1. TlLuSe<sub>2</sub> (space group R-3m, rhombohedral): HSE06+D3 theoretical band gap 1.4 eV
2. S3O9 (space group R3m), (41-50) surface: r²SCAN surface energy 0.0 J/m²
3. LiZnAsO<sub>4</sub> (space group R3, rhombohedral): r²SCAN density 3.92 g/cm³, energy above competing phases -28 meV/atom, cohesive energy 4.20 eV/atom
4. LiZn<sub>3</sub>InS<sub>5</sub> (space group P1, triclinic), (3-11) face: r²SCAN surface energy 0.6 J/m²
5. Ca<sub>4</sub>Zn<sub>4</sub>As<sub>2</sub>Te<sub>3</sub>Se<sub>2</sub> (space group P-3m1, trigonal): r2SCAN+rVV10 magnetic moment 0.0 μB per atom
6. BaCuGa (space group C2/m): r²SCAN volume 27 Å³ per atom
7. Ti<sub>4</sub>Au<sub>2</sub>C<sub>2</sub>N (space group P-3m1, trigonal): r²SCAN bulk modulus 195 GPa
8. MgScInSe<sub>4</sub> (space group Imma, orthorhombic): DD-r2SCANH with spin-orbit coupling theoretical band gap 1.9 eV
9. Ir<sub>6</sub>ZnAl<sub>5</sub> (space group Cmmm, orthorhombic), (010) face: r²SCAN (remark: on the IrAl side of (010), nearest to Al and Ir) barrier to splitting adsorbed H2O in r2SCAN 0.52 eV, barrier to splitting gaseous H2O in r2SCAN 0.01 eV, energy of H2O's fragments side by side in r2SCAN -1.25 eV, transition-state energy for splitting H2O in r2SCAN 0.01 eV
10. pyrite-type RuTe<sub>2</sub>: r2SCAN+rVV10 formation energy -0.4 eV per atom; vs experimental value: formation enthalpy -179 kJ/mol, or -0.618 eV/atom (pyrite type, 298 K)
11. Cu<sub>2</sub>Ti<sub>5</sub>O<sub>12</sub> (space group P2<sub>1</sub>/c, monoclinic), (100) face: r2SCAN+U+rVV10 ionization energy 6.0 eV
12. Nb5VO15 (space group P-1): r²SCAN formation energy -2.8 eV per atom